Q: What does HSE06 give for the complex formed by a C-for-S substitution and a Ti-for-Mo substitution (C_{S}–Ti_{Mo}) in 2H-MoS2 (2H polytype, at the measured lattice, charge 0, Cs symmetry, local vibrational mode: the highest of 3)?
A: The harmonic vibrational frequency is 675 cm^-1.

Q: What does r2SCAN give for GB diffusion of Ag in bcc Mo (along the Σ5(310)[001] STGB) (remark: this method missed its lab check)?
A: The Em(Ag_i) along [001], interstitial or interstitialcy is 0.66 eV and the Em(Ag_i) along [1-30], interstitial or interstitialcy is 0.89 eV.

Task: estimate the PBE0-D3(BJ) on r²SCAN+rVV10 geometries result for the reaction Hf-O + H2 → Hf-H + H-O of one molecule with one Hf-O bond in amorphous-phase HfAl2O5 (at one 2.09 Å bond picked for a low transition state, with the attacked Hf bonded to 6 O, and the leaving O to 2 Al and 1 Hf at angles of 99° and 111° to the bond) (remark: barely checked against measurements; a learned potential made the glass; other bonds change too; probably about 0.2 eV too low, to judge by coupled cluster on molecules; the search is unsure in glasses with a metal; the attacked bond doesn't fully break).
Answer: transition-state energy relative to the gas-phase molecule and pristine glass 1.19 eV

Q: What does PBEsol on HSE06 geometries give for an interstitial Rh atom (Rh_{i}) in gallium nitride (GaN) (charge +2, spin 1/2, about Cs symmetry, nucleus: Ga with 4 N at 1.82 to 2.07 Å and 1 Rh at 2.29 Å, 2.29 Å from the atom with the most spin)?
A: The ⁶⁹Ga quadrupole coupling constant is -66.5 MHz and the local spin population from Voronoi analysis is -0.002 electrons.

Task: estimate the RPBE at r²SCAN's lattice result for the complex formed by a Si-for-Y substitution and the O vacancy (Si_{Y}–V_{O}) in cubic Y2O3 (#206) (charge +1, C1 symmetry, local vibrational mode: the highest of 3) (remark: its lab check passed, but had no case like this).
Answer: harmonic vibrational frequency 657 cm^-1

Task: estimate the HSE06 band edges on the r²SCAN+rVV10 line-up result for a short-circuited Mo(110)/wurtzite Al0.67Sc0.33N(0001)/Mo(110) capacitor (8 cation planes thick, ordered alloy with zigzag chains of the rarer cation, bcc Mo strained to fit the film, abrupt single-domain model, with Ta in place of the metal of the electrode's first plane at its top interface, polarized toward the top interface) (remark: this method missed its lab check).
Answer: Φn (P pointing away from the interface) 1.40 eV, Φn (P pointing toward the interface) 1.81 eV, p-type Schottky barrier with polarisation pointing away from the interface 2.86 eV and φBp at the interface where P points from the film into the electrode 2.45 eV

Q: What does LDA on r²SCAN+rVV10 geometries give for a wurtzite Al0.67Sc0.33N(0001) capacitor with Ru(0001) electrodes under short-circuit boundary conditions (10 cation planes thick, ordered alloy with zigzag chains of the rarer cation, hcp Ru strained to fit the film, abrupt single-domain model) (remark: the same calculation in r2SCAN+rVV10 missed its lab check; includes any change in the interface's bonding)?
A: The ΔφBn on switching P from pointing toward the electrode to pointing away from it is -0.31 eV.

Q: What does HSE06 give for C on O's site next to Ti on Hf's site in HfO2 (Pca21) (charge -1, spin 1/2, on the O site with 3 Hf at a mean 2.10 Å, about C1 symmetry, nucleus: O with 3 Hf at 2.04 to 2.14 Å, 2.73 Å from the atom with the most spin) (remark: this charge is never the stable one; the electron may be partly the host's own)?
A: The Fermi contact hyperfine coupling a_iso of ¹⁷O is -17.3 MHz, the axial component of the ¹⁷O hyperfine tensor, (A∥ − A_iso)/2 is -6.02 MHz, the oxygen-17 quadrupole coupling constant (QCC) is 1.77 MHz, the nuclear quadrupole coupling asymmetry η is 0.48, the local spin population from Voronoi analysis is 0.040 electrons and the atomic s spin population ρs (PAW sphere) is 0.002 electrons.